DFT results

transition-state theory on HSE06-D3(BJ)//r2SCAN+rVV10 run on amorphous HfO2 film surface with an areal OH density of 6.7/nm², reaction O-[C3H9Si]* + HfCp2Me2 → O-Hf(C5H5)2Me* + [C3H9Si]Me (HfCp2Me2 = bis(cyclopentadienyl)dimethylhafnium) at a full inhibitor layer of (dimethylamino)trimethylsilane (bound by SiMe3(NMe2) + H* → SiC3H9* + C2H7N; 2.5 per nm²), supercell area 1.19 nm², p_gas = 10 Pa (remark: not checked against measurements; from a constrained structure, not a true saddle; one patch of a glass that a learned potential made; with estimated vibrations) finished: log10[k(250 °C)/s⁻¹] for the adsorbed precursor state reacting = -25.8